Calculated properties

hexagonal Mg₂Ni by DFT (r2SCAN) → imaginary part of the interband dielectric function at 3 eV 13, imaginary part of the interband dielectric function at 5 eV 2.9